{"compound": "Pb5Zr3Ti2O15", "space_group": "Cm", "method": "DFT-r2SCAN", "electrons per atom (filled shells, Pb 6s)": 1.8, "band centre from the valence band top (filled shells, Pb 6s) [eV]": -5.49, "electrons per atom (filled shells, Pb 6p)": 0.9, "band centre from the valence band top (filled shells, Pb 6p) [eV]": -3.00, "electrons per atom (filled shells, Zr 4d)": 1.8, "band centre from the valence band top (filled shells, Zr 4d) [eV]": -3.37}
{"compound": "pyrochlore bismuth platinate", "method": "DFT-r2SCAN", "electrons per atom (filled shells, Bi 6s)": 1.8, "band centre from the valence band top (filled shells, Bi 6s) [eV]": -9.15, "electrons per atom (filled shells, Bi 6p)": 1.3, "band centre from the valence band top (filled shells, Bi 6p) [eV]": -4.85, "electrons per atom (filled shells, Pt 5d)": 7.6, "band centre from the valence band top (filled shells, Pt 5d) [eV]": -4.37}
{"compound": "Rb2WBr4F2", "space_group": "C2/m", "method": "r2SCAN+U+rVV10", "electrons per atom (filled shells, F 2p)": 5.6, "band centre from the valence band top (filled shells, F 2p) [eV]": -4.90}
{"compound": "Ca3Ga4Ge2", "space_group": "P-62m", "method": "DFT-r2SCAN", "electrons per atom (filled shells, Ge 4p)": 3.5, "band centre from the Fermi level (filled shells, Ge 4p) [eV]": -2.47}
{"compound": "Na3NpO4", "space_group": "Fmmm", "method": "r2SCAN+U", "electrons per atom (filled shells, Np 6d)": 1.7, "band centre from the valence band top (filled shells, Np 6d) [eV]": -3.80, "electrons per atom (filled shells, Np 5f)": 3.7, "band centre from the valence band top (filled shells, Np 5f) [eV]": -1.57, "electrons per atom (filled shells, O 2p)": 4.8, "band centre from the valence band top (filled shells, O 2p) [eV]": -2.86}
{"compound": "Nb2RhAu", "space_group": "P4/mmm", "method": "DFT-r2SCAN", "electrons per atom (filled shells, Nb 4d)": 4.3, "band centre from the Fermi level (filled shells, Nb 4d) [eV]": -2.32, "electrons per atom (filled shells, Rh 4d)": 8.3, "band centre from the Fermi level (filled shells, Rh 4d) [eV]": -2.81, "electrons per atom (filled shells, Au 5d)": 9.4, "band centre from the Fermi level (filled shells, Au 5d) [eV]": -5.71}
{"compound": "Tl2Pb2O3", "space_group": "C2/c", "method": "DFT-r2SCAN", "electrons per atom (filled shells, Pb 6p)": 1.2, "band centre from the valence band top (filled shells, Pb 6p) [eV]": -2.61, "electrons per atom (filled shells, O 2p)": 4.9, "band centre from the valence band top (filled shells, O 2p) [eV]": -2.28}
{"compound": "Cu3S2", "space_group": "P-42_1m", "method": "DFT-r2SCAN", "electrons per atom (filled shells, Cu 3d)": 9.7, "band centre from the Fermi level (filled shells, Cu 3d) [eV]": -2.68, "electrons per atom (filled shells, S 3p)": 4.9, "band centre from the Fermi level (filled shells, S 3p) [eV]": -4.43}
{"compound": "LaBi3", "space_group": "Cmcm", "method": "r2SCAN+rVV10", "electrons per atom (filled shells, La 5d)": 2.2, "electrons per atom (filled shells, La 4f)": 0.2, "band centre from the Fermi level (filled shells, La 4f) [eV]": -1.36, "electrons per atom (filled shells, Bi 6s)": 1.8, "band centre from the Fermi level (filled shells, Bi 6s) [eV]": -10.86, "electrons per atom (filled shells, Bi 6p)": 3.2}
{"compound": "Y2CoRu3", "space_group": "R-3m", "method": "DFT-r2SCAN", "electrons per atom (filled shells, Y 4d)": 2.1, "band centre from the Fermi level (filled shells, Y 4d) [eV]": -2.30, "electrons per atom (filled shells, Co 3d)": 7.7, "band centre from the Fermi level (filled shells, Co 3d) [eV]": -2.24, "electrons per atom (filled shells, Ru 4d)": 7.3, "band centre from the Fermi level (filled shells, Ru 4d) [eV]": -2.47}
{"compound": "PuSe2I2", "space_group": "P-1", "method": "r2SCAN+rVV10", "electrons per atom (filled shells, Pu 6d)": 2.4, "electrons per atom (filled shells, Pu 5f)": 5.2, "band centre from the valence band top (filled shells, Pu 5f) [eV]": -1.27, "electrons per atom (filled shells, Se 4p)": 4.1, "band centre from the valence band top (filled shells, Se 4p) [eV]": -2.40, "electrons per atom (filled shells, I 5p)": 5.1}
{"compound": "Ba3Bi4O12", "space_group": "Im-3m", "method": "DFT-r2SCAN", "electrons per atom (filled shells, O 2p)": 5.1, "band centre from the Fermi level (filled shells, O 2p) [eV]": -2.92}
{"compound": "AgCuMgF6", "space_group": "C2/c", "method": "r2SCAN+U", "electrons per atom (filled shells, Ag 4d)": 9.3, "band centre from the valence band top (filled shells, Ag 4d) [eV]": -2.07, "electrons per atom (filled shells, Cu 3d)": 9.1, "band centre from the valence band top (filled shells, Cu 3d) [eV]": -2.98, "electrons per atom (filled shells, F 2p)": 5.7, "band centre from the valence band top (filled shells, F 2p) [eV]": -3.12}
{"compound": "NiP4", "space_group": "C2/m", "method": "DFT-r2SCAN", "electrons per atom (filled shells, Ni 3d)": 8.8, "band centre from the Fermi level (filled shells, Ni 3d) [eV]": -3.08, "electrons per atom (filled shells, P 3p)": 3.4, "band centre from the Fermi level (filled shells, P 3p) [eV]": -5.37}
{"compound": "Ba3Bi2O7", "space_group": "I4/mmm", "method": "DFT-r2SCAN", "electrons per atom (filled shells, O 2p)": 5.1, "band centre from the Fermi level (filled shells, O 2p) [eV]": -3.32}
{"compound": "LaPd2H3", "space_group": "Cc", "method": "DFT-r2SCAN", "electrons per atom (filled shells, La 5d)": 1.8, "band centre from the valence band top (filled shells, La 5d) [eV]": -2.66, "electrons per atom (filled shells, La 4f)": 0.2, "band centre from the valence band top (filled shells, La 4f) [eV]": -2.03, "electrons per atom (filled shells, Pd 4d)": 9.3, "band centre from the valence band top (filled shells, Pd 4d) [eV]": -2.85}